Computed values

[HISS] unsaturated bond on a Si atom bonded to three other Si atoms, close to the interface of HfO2 on Si(001), 0.6 Å into the Si from interface 1, the upper (001) face of Si against HfO2, total charge 0, reaction: Si-F + H2O → Si-OH + HF (remark: one path at one site in one model; the bonds that change differ from those named; an end point may not be fully relaxed; more than one step, with one saddle converged; not checked against measurements): ΔE‡ (forward) = 1.00 eV
[HSE06] regular C–O bond in the interfacial region of SiO2 on 4H-SiC(1-100), 0.4 Å into the amorphous SiO2 from interface 1, total charge 0, reaction: C-O + HF → C-F + H-O (remark: one path at one site in one model; may include a change elsewhere in the stack; not checked against measurements): ΔE‡ (forward) = 2.14 eV, back-reaction barrier, E_b,rev = 0.97 eV, total-energy change from initial to final state = 1.16 eV
[RPBE] an O vacancy near the interface of SiO2 on the polar faces of Al0.25Ga0.75N, 3.0 Å into the amorphous SiO2 from interface 1, the metal face, (0001), of Al0.25Ga0.75N against SiO2, total charge 0, reaction: Si-Si + a free H atom → Si• + H-Si, or a bridge of H (remark: one path at one site in one model; not checked against measurements): ΔE‡ (forward) = 0.27 eV, back-reaction barrier, E_b,rev = 0.96 eV, total-energy change from initial to final state = -0.69 eV
[HSE06] unbroken Si-O bond near the SiO2-on-Si(001) interface, 0.7 Å into the amorphous SiO2 from interface 1, total charge 0, reaction: Si-O + NH3 → Si-NH2 + H-O (remark: one path at one site in one model; the bonds that change differ from those named; not checked against measurements): ΔE‡ (forward) = 2.45 eV, back-reaction barrier, E_b,rev = 0.74 eV, total-energy change from initial to final state = 1.72 eV
[HISS] regular Si-O bond near the interface of SiO2 on Si0.5Ge0.5(001) strained to Si, 0.8 Å into the amorphous SiO2 from interface 1, total charge 0, reaction: among the atoms of Si-O + H2O, a step that breaks O-H and forms Si-O, Si-O and O-H (remark: one path at one site in one model; a more direct path may be much lower; not checked against measurements): ΔE‡ (forward) = 2.33 eV, back-reaction barrier, E_b,rev = 0.87 eV